Crystal  Symmetry  Case  Method  Remark  Electron affinity χ [eV]
Bi2RbCsS4(100) slab  C2, monoclinic  19.6 Å thin film  DFT (LDA)  -  3.30
BiSF  P3m1, trigonal  sheet, 3-layer  rev-vdW-DF2  doubtful  6.77
InCdPSe(11-20) slab  R3m, rhombohedral  10.5 Å thin film  r²SCAN+D4  -  4.12
CdSeO4  Pmn21  (100) surface, 6.6 Å film  HSE06@PBE  -  4.99
Zn2AgBO4(100) slab  I-42m, tetragonal  7.1 Å thin film  DFT (LDA)  -  6.08
HCdOF(100) slab  Pmn2_1, orthorhombic  12.1 Å thin film  vdW-DF3-opt2  -  4.60
KRb4H5(11-20) slab  R-3m, rhombohedral  8.3 Å thin film  HISS  -  0.66
KLi2Sb  -  (010) film, about 14 Å thick (on the ordered crystal's own axes)  TM  -  1.94
Ag2GeSTe2(100) slab  Cmc2_1, orthorhombic  19.5 Å thin film  DFT-HSE06  -  4.35
HfTeSe4  C2/m, monoclinic  sheet, 3-layer  r²SCAN+D3(BJ)  -  4.65
Ga2CuAsTe2  -  (100) film, ~10 Å thick, indexed on the ordered crystal's axes  HISS  -  3.98
Ga6SbAs5(10-10) slab  P31m, trigonal  12.1 Å thin film  DFT-PBEsol  -  3.98